compound  symmetry  system  functional  result
BaCuGaP2  I-4m2, no. 119  (100) slab, slab thickness = 7.9 Å  vdW-DF-cx  computed smallest direct gap 0.249 eV
Cu6GeZn  P-6m2, no. 187  neutral Cu vacancy defect (site 2 of 2), 24-atom simulation cell, with respect to the elemental phases  PBEsol  formation energy 0.7 eV
CdSnTe2  R-3m, no. 166  -  LDA  lattice constant a 4.318 Å; lattice constant c 20.83 Å; density 7.203 g/cm³; mean distance to the nearest neighbour 3.012 Å; shortest distance between two atoms 2.986 Å
Co2HfSi2W  Pmc2_1, no. 26  (010) slab, slab thickness = 21.2 Å  LDA  work function 4.1 eV